compound & symmetry & functional & formation energy [eV/atom] \\
\hline
InNbO4 & P2/c & r2SCAN+rVV10 & -2.56 \\